Calculated properties

1. BaMgO2 (Pnma): rigid-ion Morse (force field) θD from the mean sound velocity 355.8 K
2. ordered Ba0.5Sr0.5Te (R3m): PET-MAD-S 1.6 (machine-learned potential) θD from the mean sound velocity 181.5 K
3. Zr2Co2Cu (Immm): PBEsol θD from the mean sound velocity 294.2 K
4. Y3GaSe2 (Immm): HSE06 θD from the mean sound velocity 328.8 K
5. NbMnFe (Imma): HSE06 θD from the mean sound velocity 333.4 K
6. ordered ZnS0.25Se0.25Te0.5 (I-42m): PBEsol θD from the mean sound velocity 257.4 K
7. LaNiZnAl (R3m): PBEsol θD from the mean sound velocity 275.1 K
8. gallium nitride: PET-OMAD-S (machine-learned potential) θD from the mean sound velocity 602.8 K [experiment: Debye temperature 600 K (298 K)]
9. Y3TaN4 (Cmmm): PBEsol θD from the mean sound velocity 607.3 K
10. ordered RbNa0.5Li0.5ZnSe2 (C222): PBEsol θD from the mean sound velocity 208.0 K
11. CaMgAu2 (P4/mmm): PBEsol θD from the mean sound velocity 208.7 K
12. MgBeGe2As4 (I-4): r²SCAN θD from the mean sound velocity 349.5 K
13. HfAgGa (Amm2): PET-OMat-S (machine-learned potential) θD from the mean sound velocity 281.4 K
14. ScZr4Cd (Cmmm): r²SCAN (remark: doubtful: it relaxed to a cell whose proportions differ from the given one's by over 8%) θD from the mean sound velocity 258.9 K
15. TaIrCu (Cmcm): HSE06 θD from the mean sound velocity 333.9 K
16. ordered Cs3TeSe0.5S0.5 (P3): PBEsol θD from the mean sound velocity 114.0 K
17. Sr2GeSiN4 (I-4): PBEsol θD from the mean sound velocity 501.5 K
18. ScAgSe2 (P3m1): PBEsol θD from the mean sound velocity 208.1 K
19. BeZnTe2 (Pmc21): PBEsol θD from the mean sound velocity 267.8 K
20. Pb3MoO6 (R-3): PBEsol θD from the mean sound velocity 188.2 K
21. ZrRhAl2 (Cmcm): PBEsol θD from the mean sound velocity 405.5 K
22. Sr2PdSe (R-3m): PBEsol θD from the mean sound velocity 223.0 K
23. hafnium silicate (P21/m): PBEsol θD from the mean sound velocity 483.2 K
24. LuGaO3 (R32): PBEsol θD from the mean sound velocity 432.0 K